Computed values

Crystal, Functional, Remark, E_segr vs the same defect in bulk TiN (<0 = bound) [eV]
diffusion of the pair of substitutional O and a vacancy on N sites along the Σ3 (112)[1-10] symmetric tilt grain boundary in rock-salt TiN, GGA-PBEsol, not checked against measurements, -1.14